Calculated properties

formula; symmetry; case; method; result
SrCdF4; I41/a; -; HSE06 hybrid DFT; computed direct gap E_g,dir 6.566 eV
BaLaMn₂S₅; P4/mmm; -0.75% biaxial strain in the (001) plane; r2SCAN meta-GGA; net spin moment 1.00 μB/atom